compound; symmetry; system; theory; remark; result
LuRuGe; Pnma; r2SCAN structure, axes b < a < c; r2SCAN + SOC; -; "ρλ along the a axis at constant λ 29.5 ×10⁻¹⁶ Ω m²; b-axis ρ₀λ figure of merit in the constant-mean-free-path approximation 10.2 ×10⁻¹⁶ Ω m²; ρ₀λ product along c (constant mean free path approximation) 15.3 ×10⁻¹⁶ Ω m²; constant-mean-free-path ρλ (harmonic mean over the three principal axes) 15.2 ×10⁻¹⁶ Ω m²"
KAu5; P6/mmm; r2SCAN structure; r2SCAN + SOC; -; "ρλ along the a axis at constant λ 22.0 ×10⁻¹⁶ Ω m²; ρ₀λ product along c (constant mean free path approximation) 13.7 ×10⁻¹⁶ Ω m²; constant-mean-free-path ρλ (harmonic mean over the three principal axes) 18.3 ×10⁻¹⁶ Ω m²"
NiZnSb; F-43m; r2SCAN structure; r²SCAN; -; resistivity–mean free path product, constant-λ approximation 9.86 ×10⁻¹⁶ Ω m²
La3Ge3Cl2; C2/m; r2SCAN structure, axes b < c < a; r²SCAN; without dispersion, so weakly bound layers or chains may lie too far apart; constant-mean-free-path ρλ (harmonic mean over the three principal axes) 52.3 ×10⁻¹⁶ Ω m²
HfRe2; P63/mmc; r2SCAN structure; r2SCAN + SOC; -; "ρλ along the a axis at constant λ 14.1 ×10⁻¹⁶ Ω m²; ρ₀λ product along c (constant mean free path approximation) 12.9 ×10⁻¹⁶ Ω m²; constant-mean-free-path ρλ (harmonic mean over the three principal axes) 13.7 ×10⁻¹⁶ Ω m²"
LuPdIn; P-62m; r2SCAN structure; r²SCAN; -; "ρλ along the a axis at constant λ 22.7 ×10⁻¹⁶ Ω m²; ρ₀λ product along c (constant mean free path approximation) 9.12 ×10⁻¹⁶ Ω m²; constant-mean-free-path ρλ (harmonic mean over the three principal axes) 15.2 ×10⁻¹⁶ Ω m²"
W₂As₃; C2/m; r2SCAN structure, axes b < c < a; r²SCAN; -; constant-mean-free-path ρλ (harmonic mean over the three principal axes) 29.8 ×10⁻¹⁶ Ω m²
anti-rutile Ti₂N; -; -; r²SCAN; not checked against measurements; "ρλ along the a axis at constant λ 20.5 ×10⁻¹⁶ Ω m²; ρ₀λ product along c (constant mean free path approximation) 7.39 ×10⁻¹⁶ Ω m²; ρλ averaged over directions at constant λ 12.9 ×10⁻¹⁶ Ω m²"
Nb₅Si₃; I4/mcm; r2SCAN structure; r2SCAN + SOC; -; "ρλ along the a axis at constant λ 18.6 ×10⁻¹⁶ Ω m²; ρ₀λ product along c (constant mean free path approximation) 17.2 ×10⁻¹⁶ Ω m²; constant-mean-free-path ρλ (harmonic mean over the three principal axes) 18.1 ×10⁻¹⁶ Ω m²"
AuTlSb; Pna2₁; r2SCAN structure, axes c < a < b; LAK; without dispersion, so weakly bound layers or chains may lie too far apart; "ρλ along the a axis at constant λ 108 ×10⁻¹⁶ Ω m²; b-axis ρ₀λ figure of merit in the constant-mean-free-path approximation 51.9 ×10⁻¹⁶ Ω m²; ρ₀λ product along c (constant mean free path approximation) 89.3 ×10⁻¹⁶ Ω m²; constant-mean-free-path ρλ (harmonic mean over the three principal axes) 75.5 ×10⁻¹⁶ Ω m²"
ScRhSi; Pnma; r2SCAN structure, axes b < a < c; r²SCAN; -; "ρλ along the a axis at constant λ 35.3 ×10⁻¹⁶ Ω m²; b-axis ρ₀λ figure of merit in the constant-mean-free-path approximation 18.6 ×10⁻¹⁶ Ω m²; ρ₀λ product along c (constant mean free path approximation) 27.7 ×10⁻¹⁶ Ω m²; constant-mean-free-path ρλ (harmonic mean over the three principal axes) 25.4 ×10⁻¹⁶ Ω m²"
W2OsB2; Pnnm; r2SCAN structure, axes c < a < b; r²SCAN; -; "ρλ along the a axis at constant λ 20.0 ×10⁻¹⁶ Ω m²; b-axis ρ₀λ figure of merit in the constant-mean-free-path approximation 14.6 ×10⁻¹⁶ Ω m²; ρ₀λ product along c (constant mean free path approximation) 10.6 ×10⁻¹⁶ Ω m²; constant-mean-free-path ρλ (harmonic mean over the three principal axes) 14.1 ×10⁻¹⁶ Ω m²"
CsCl-type LuRh; -; r2SCAN structure; r²SCAN; -; resistivity–mean free path product, constant-λ approximation 15.0 ×10⁻¹⁶ Ω m²
PdTl₂; I4/mcm; r2SCAN structure; LAK; -; "ρλ along the a axis at constant λ 14.2 ×10⁻¹⁶ Ω m²; ρ₀λ product along c (constant mean free path approximation) 17.8 ×10⁻¹⁶ Ω m²; constant-mean-free-path ρλ (harmonic mean over the three principal axes) 15.2 ×10⁻¹⁶ Ω m²"
CoSn-type RhPb; -; r2SCAN structure; GGA-PBEsol; -; "ρλ along the a axis at constant λ 48.0 ×10⁻¹⁶ Ω m²; ρ₀λ product along c (constant mean free path approximation) 6.52 ×10⁻¹⁶ Ω m²; constant-mean-free-path ρλ (harmonic mean over the three principal axes) 15.4 ×10⁻¹⁶ Ω m²"
hexagonal Pd₂Si; -; -; TASK; not checked against measurements; "ρλ along the a axis at constant λ 21.6 ×10⁻¹⁶ Ω m²; ρ₀λ product along c (constant mean free path approximation) 14.4 ×10⁻¹⁶ Ω m²; ρλ averaged over directions at constant λ 18.5 ×10⁻¹⁶ Ω m²"
face-centered cubic Pb; -; r2SCAN structure; r2SCAN + SOC; -; resistivity–mean free path product, constant-λ approximation 8.61 ×10⁻¹⁶ Ω m²
SrAlGe; P-6m2; r2SCAN structure; r²SCAN; the lattice has imaginary phonons at 295 K in one or more functionals; "ρλ along the a axis at constant λ 17.3 ×10⁻¹⁶ Ω m²; ρ₀λ product along c (constant mean free path approximation) 26.7 ×10⁻¹⁶ Ω m²; constant-mean-free-path ρλ (harmonic mean over the three principal axes) 19.6 ×10⁻¹⁶ Ω m²"
Ti₂Ga₃; P4/m; r2SCAN structure; GGA-PBEsol; -; "ρλ along the a axis at constant λ 14.2 ×10⁻¹⁶ Ω m²; ρ₀λ product along c (constant mean free path approximation) 19.2 ×10⁻¹⁶ Ω m²; constant-mean-free-path ρλ (harmonic mean over the three principal axes) 15.6 ×10⁻¹⁶ Ω m²"
LiNi₂Si; Fm-3m; r2SCAN structure; r²SCAN; -; resistivity–mean free path product, constant-λ approximation 6.31 ×10⁻¹⁶ Ω m²
RhPb₂; I4/mcm; r2SCAN structure; LAK; -; "ρλ along the a axis at constant λ 14.1 ×10⁻¹⁶ Ω m²; ρ₀λ product along c (constant mean free path approximation) 19.9 ×10⁻¹⁶ Ω m²; constant-mean-free-path ρλ (harmonic mean over the three principal axes) 15.6 ×10⁻¹⁶ Ω m²"
BaAu₅; P6/mmm; r2SCAN structure; HSE; -; "ρλ along the a axis at constant λ 17.6 ×10⁻¹⁶ Ω m²; ρ₀λ product along c (constant mean free path approximation) 9.12 ×10⁻¹⁶ Ω m²; constant-mean-free-path ρλ (harmonic mean over the three principal axes) 13.4 ×10⁻¹⁶ Ω m²"
ScOsB₂; Pnma; r2SCAN structure, axes b < a < c; r2SCAN + SOC; -; "ρλ along the a axis at constant λ 39.0 ×10⁻¹⁶ Ω m²; b-axis ρ₀λ figure of merit in the constant-mean-free-path approximation 38.5 ×10⁻¹⁶ Ω m²; ρ₀λ product along c (constant mean free path approximation) 44.0 ×10⁻¹⁶ Ω m²; constant-mean-free-path ρλ (harmonic mean over the three principal axes) 40.3 ×10⁻¹⁶ Ω m²"
B1 HfC; -; r2SCAN structure; r²SCAN; -; resistivity–mean free path product, constant-λ approximation 27.9 ×10⁻¹⁶ Ω m²
Pt₅ZnP; P4/mmm; r2SCAN structure; r²SCAN; -; "ρλ along the a axis at constant λ 15.0 ×10⁻¹⁶ Ω m²; ρ₀λ product along c (constant mean free path approximation) 14.4 ×10⁻¹⁶ Ω m²; constant-mean-free-path ρλ (harmonic mean over the three principal axes) 14.8 ×10⁻¹⁶ Ω m²"
Ni₃N; P6₃22; r2SCAN structure; GGA-PBEsol; -; "ρλ along the a axis at constant λ 19.7 ×10⁻¹⁶ Ω m²; ρ₀λ product along c (constant mean free path approximation) 9.51 ×10⁻¹⁶ Ω m²; constant-mean-free-path ρλ (harmonic mean over the three principal axes) 14.5 ×10⁻¹⁶ Ω m²"
CaSb₂; P2₁/m; r2SCAN structure, axes b < a < c; LAK; without dispersion, so weakly bound layers or chains may lie too far apart; constant-mean-free-path ρλ (harmonic mean over the three principal axes) 77.0 ×10⁻¹⁶ Ω m²
LiC₆; P6/mmm; r2SCAN structure; LAK; -; "ρλ along the a axis at constant λ 9.42 ×10⁻¹⁶ Ω m²; ρ₀λ product along c (constant mean free path approximation) 40.9 ×10⁻¹⁶ Ω m²; constant-mean-free-path ρλ (harmonic mean over the three principal axes) 12.7 ×10⁻¹⁶ Ω m²"
YAgSi; P-62m; r2SCAN structure; r2SCAN + SOC; -; "ρλ along the a axis at constant λ 149 ×10⁻¹⁶ Ω m²; ρ₀λ product along c (constant mean free path approximation) 60.0 ×10⁻¹⁶ Ω m²; constant-mean-free-path ρλ (harmonic mean over the three principal axes) 99.7 ×10⁻¹⁶ Ω m²"
Ba2Nb5O9; P4/mmm; r2SCAN structure; HSE; -; "ρλ along the a axis at constant λ 22.6 ×10⁻¹⁶ Ω m²; ρ₀λ product along c (constant mean free path approximation) 292 ×10⁻¹⁶ Ω m²; constant-mean-free-path ρλ (harmonic mean over the three principal axes) 32.6 ×10⁻¹⁶ Ω m²"
BaSn; Cmcm; r2SCAN structure, axes c < a < b; HSE; -; "ρλ along the a axis at constant λ 85.5 ×10⁻¹⁶ Ω m²; b-axis ρ₀λ figure of merit in the constant-mean-free-path approximation 259 ×10⁻¹⁶ Ω m²; ρ₀λ product along c (constant mean free path approximation) 54.5 ×10⁻¹⁶ Ω m²; constant-mean-free-path ρλ (harmonic mean over the three principal axes) 88.5 ×10⁻¹⁶ Ω m²"
LaRu2Al2B; P4/mmm; r2SCAN structure; HSE; -; "ρλ along the a axis at constant λ 27.0 ×10⁻¹⁶ Ω m²; ρ₀λ product along c (constant mean free path approximation) 17.1 ×10⁻¹⁶ Ω m²; constant-mean-free-path ρλ (harmonic mean over the three principal axes) 22.6 ×10⁻¹⁶ Ω m²"